UPd₂Ge₂ [I4/mmm] was studied in MACE-MPA-0 (machine-learned potential), where its Hill-averaged shear modulus G$_H$ equals 40.03 GPa, its Hill Young's modulus E$_H$ equals 108.1 GPa, its polycrystalline Poisson's ratio ν (Hill average) equals 0.351, its speed of sound (longitudinal, polycrystalline) equals 4.024 km/s, its transverse acoustic velocity v$_T$ in polycrystalline form equals 1.929 km/s and its elastic Debye temperature θ$_D$ equals 244.6 K.